First-principles data

| Formula | System | Theory | Remark | Result |
|---|---|---|---|---|
| freestanding HfO2 membrane with (111) faces and 5 cation layers, derived from the polar oIII polymorph (Pca2_1) | polar axis c, with 1 × (O replaced by 2 F) on each face per 45 Å² cell | one-shot HSE06 on r2SCAN+rVV10 orbitals and geometries | this method missed its lab check; the k-mesh can miss a band edge | depth of the bulk valence band maximum below the vacuum level of the positive polar face 7.56 eV; E_vac − E_VBM(bulk) at the negative polar surface 9.90 eV |
| unsupported 6-cation-layer Hf0.5Zr0.5O2 (100) slab cleaved from the centrosymmetric orthorhombic Pbcn phase | indexed on a 4.9 × 5.7 × 5.2 Å cell, Hf and Zr in alternate planes, bare | HSE06 on r2SCAN+rVV10 geometries | not checked against measurements; the k-mesh can miss a band edge | average ionization potential of the two surfaces 8.33 eV; E_vac − E_CBM averaged over both faces 2.75 eV; calculated electronic band gap (counting any surface states) 5.6 eV |
| freestanding (-111)-oriented monoclinic ZrO2 (P21/c) thin film with a thickness of 2 cation layers | in-plane lattice relaxed, with areas as cut, bare | r2SCAN+rVV10 | the same calculation in HSE06 missed its lab check; the k-mesh can miss a band edge | ionisation energy I from bulk E_v (mean of top and bottom faces) 7.12 eV |